DFT results

Within PBEsol ΔSCF on r2SCAN+rVV10 geometries, a surface Ru atom (bonded to H and 9 Ru; 1.2 Å below the adsorbate-free surface's top heavy atom) beside reacted ZnEt2 (split into C2H5Zn (on Ru) and C2H5 (on Ru)) on Ru(0001), with a quarter layer of O in hcp hollows (2×2) (coverage 0.57 per nm²) (remark: its lab check passed, but had no case like this; other products may be lower) is found to have a Ru 3d5/2 core-level binding energy (CLBE, Fermi-level reference, aligned to one measured peak) of 279.59 eV and a Ru 3d5/2 binding energy shift relative to the substrate peak of -0.41 eV.